indium aluminum sulfide InAlS3 in P21/m, no. 11 / r2SCAN+rVV10 shifted to the HSE06 gap / long-wavelength refractive index 2.42 / high-frequency dielectric constant 5.86 / refractive index at 589 nm 2.55 / long-wavelength birefringence 0.274 / optical birefringence at 589 nm 0.325 / Abbe number 14
CaCu(CO3)2 in P-1, no. 2 / r2SCAN / bulk modulus divided by modulus of rigidity 2.26 / longitudinal wave speed cL 6.19 km s⁻¹ / transverse speed of sound 3.26 km s⁻¹ / average speed of sound 3.65 km s⁻¹ / Debye temperature 491 K / amorphous limit of the lattice thermal conductivity 1.4 W m-1 K-1